| crystal | symmetry | method | result |
|---|---|---|---|
| Bi4Ir6O19 | I23 | r²SCAN | Bi-projected mean phonon frequency 61 cm⁻¹; Ir-projected mean phonon frequency 196 cm⁻¹; O-projected mean phonon frequency 441 cm⁻¹ |
| Ta4AlC3 MAX phase | - | r²SCAN | Ta-projected mean phonon frequency 154 cm⁻¹; Al-projected mean phonon frequency 244 cm⁻¹; C-projected mean phonon frequency 627 cm⁻¹ |